Computed values

FeAlSi2 (space group Cmcm) by TPSS => DOS within ~0.2 eV of EF 0.357 states/eV per atom
Sn4SeS3 (space group Cm), Cm order with 40% unlike pairs by r2SCAN+rVV10 => average volume per atom 25 Å³ per atom
ZrW2SeS5 (space group Cm) by LDA => DOS within ~0.2 eV of EF 0.601 states/eV per atom
MgZn2WN4 (space group I-42m) by BLYP => theoretical minimum vertical band gap 2.255 eV
SrCo2O3 (space group Cmmm) by LDA (remark: doubtful) => maximum local spin moment 1.399 Bohr magnetons
Mn2PtPdNi4 (space group Pmm2) by rMS-RPBEl (remark: doubtful: it includes the strain energy of another functional's geometry) => heat of formation -0.3 eV/atom
AlB2N3 (space group Cm), at 4.5 GPa by rev-vdW-DF2 (remark: doubtful) => directionally averaged hole effective mass (harmonic mean) 1.096 m₀
BaIn4P2 (space group C2/m) by PBEsol => DOS within ~0.2 eV of EF 0.403 states/eV per atom
V2Se3 (space group C2/m), +0.8% uniaxial strain along [010] by rVV10 (remark: doubtful: the average over energy may be far from the value at the Fermi level itself, and can even change the other way) => DOS within ~0.2 eV of EF 0.477 states/eV per atom
Y5Ge2O12 (space group C2/m), -3.6% uniaxial strain along [100] by PBEsol => DOS within ~0.4 eV of EF 0.675 states/eV per atom, energy relative to the unstrained structure 11.08 meV per atom, uniaxial tensile stress (negative in compression) -7.710 GPa
Co2Pt3Ni2 (space group I4mm) by r2SCAN => net magnetic moment μ 0.9 μB per atom
Ru6Al4CuNi (space group P3m1) by r2SCAN => DOS within ~0.4 eV of EF 0.689 states/eV per atom